Calculated properties

Task: estimate the HSE06+D3(BJ) result for a free-standing 2D crystal of Nb3Te2 in I4/mmm (1 layer).
Answer: vacuum work function 3.79 eV

Q: What does GW (G0W0@PBEsol) give for a neutral interstitial argon atom (Ar(i)) in ordered LaTa0.5Nb0.5O4 in C2 (24-atom cell)?
A: The computed max. energy gap near EF is 5.050 eV and the computed ε(lowest unoccupied) − ε(highest occupied) is 5.050 eV.

Task: estimate the hybrid DFT (HSE06) result for LaGaSbBi in C2221.
Answer: computed band-gap energy 0.00 eV

Task: estimate the DFT (r2SCAN) result for a sulfur substitutional on bismuth (SBi) in Ba2ZnBi2 in C2/c (1 in 12) (remark: doubtful: the result may have an error that comes from the set-up or the analysis).
Answer: average distance from the dopant site to its 2 nearest neighbors 2.923 Å

Q: What does HISS give for the monoclinic GdNbO4(010) surface (11.0 Å film)?
A: The largest local magnetic moment (spin contribution) is 6.934 μB.

Q: What does GAM give for Sc5PBi4 in Immm (remark: doubtful: it includes the strain energy of another functional's geometry)?
A: The formation energy per atom is -0.23 eV atom⁻¹.

Q: What does DFT-PBEsol give for the Fe5Al4Si(101) surface in P4/mmm (11.0 Å film)?
A: The net spin moment is 0.44 μ_B/atom.

Task: estimate the hybrid DFT (HSE06) result for the La6SbBi5(010) surface in C2/m (6.9 Å film) (remark: doubtful: it includes the strain energy of another functional's geometry).
Answer: γ_surf 0.98 J/m^2